At the r2SCAN level, the hcp Hf(11-22) surface (P63/mmc) shows a surface energy of 2.17 J/m². At the r2SCAN level, BaLaSi2 (Cmcm) shows a bulk modulus of 43 GPa. At the RPBE level, the ZrCu6Si2(111) surface (P4/mmm) shows a surface energy of 1.23 J/m². According to r2SCAN, Zr2S (P63/mmc) has an elongation of the equilibrium shape of 1, a flatness of the equilibrium shape of 1.09, a share of the equilibrium shape on its main form of face of 22 %, a mean surface energy of the equilibrium shape of 1.692 J/m², a formation energy of a 5 nm particle of -0.959 eV per atom and a sphericity of the equilibrium shape of 0.96.